Computed values

- CdTe (cadmium telluride), hydrogen–vacancy complex (H_i–Va_Te), charge -1, C2v symmetry, local vibrational mode: the 2nd highest of 3, a bend or wag of H across its bonds to Cd and Cd: r²SCAN (remark: the cell may be too small) share of the mode's kinetic energy (on the defect's H) 0.99, angle of the motion from a ⟨100⟩ direction (for the defect's H) 0 degrees
- Hf_In near the a-HfO2/a-In2O3 interface, 4.1 Å into the amorphous In2O3 from interface 1, at a site bonded to 6 O, Fermi level at the VBM of amorphous In2O3, against hcp Hf and tetragonal In: HISS (remark: one site in one model; a hybrid's energy for a metal is a doubtful reference; not checked against measurements) formation energy (charge +1) -8.92 eV
- gas-phase conversion of Zr(OH)3Cl to Zr(OH)4 via protonolysis by H2O with release of HCl: ωB97M-V//ωB97X-D3(BJ) (remark: this method missed its lab check on activation energies; the saddle lies below the separated products) activation enthalpy at 298 K (from separated reactants, singlet path) 19.8 kJ/mol
- reaction C2H6* → 2 CH3* on Sc/Si-terminated ScSi(010) (axes c < a < b): r²SCAN+rVV10//rev-vdW-DF2 (remark: not checked against measurements) reaction energy (each species adsorbed separately) -0.15 eV
- Si (silicon), chromium–gallium complex (Cr_i–Ga_Si), charge +1, spin 2, about Cs symmetry, nucleus: Si with 4 Si at 2.33 to 2.42 Å and 1 Cr at 2.52 Å, 2.52 Å from the atom with the most spin, mean of 2 alike: r²SCAN on HSE06 geometries (remark: the isotropic part lacks core polarization) isotropic ²⁹Si hyperfine coupling a 7.57 MHz, axial ²⁹Si hyperfine coupling b (A∥ = a + 2b) 1.15 MHz
- gaseous ZnEt(NiPr2), name: (diisopropylamido)(ethyl)zinc: binary-encounter-Bethe (BEB) theory on G0W0 levels//ωB97X-D3(BJ) (remark: not checked against measurements) total electron-impact ionization cross section at 50 eV 27.2 Å², total electron-impact ionization cross section at 70 eV 29.0 Å², total electron-impact ionization cross section at 100 eV 28.4 Å², total electron-impact ionization cross section at 200 eV 23.1 Å², total electron-impact ionization cross section at 500 eV 14.0 Å², total electron-impact ionization cross section at 1000 eV 8.62 Å²
- zinc-blende InP in F-43m, O on P's site next to Sn on In's site, charge 0, atom: O with 3 In at 2.17 Å, part of the defect: r²SCAN Bader charge of O (ground state) -1.13 e
- Si2N2O, recoiling O atom, sinoite structure, axes c < b < a, bonded to 2 Si, 200-atom cell at 0 K, kicked about 3° off [010], 74° from pointing at a bonded neighbour, on a line that passes 1.6 Å from the Si atom 0.4 Å ahead, one trajectory after a recoil of 18.8 eV: r²SCAN molecular dynamics kinetic energy of the struck atom (at 2.99 fs) 18.17 eV, kinetic energy of the struck atom (at 3.74 fs) 17.85 eV, kinetic energy of the struck atom (at 6 fs) 16.43 eV, kinetic energy of the struck atom (at 8.33 fs) 14.13 eV, kinetic energy of the struck atom (at 12.53 fs) 9.32 eV, kinetic energy of the struck atom (at 18.79 fs) 5.66 eV